{"formula": "PbSn3Ge2Te6", "sg": "P3m1, No. 156", "xc": "r2SCAN+rVV10", "formation energy from the elements [eV/atom]": -0.2}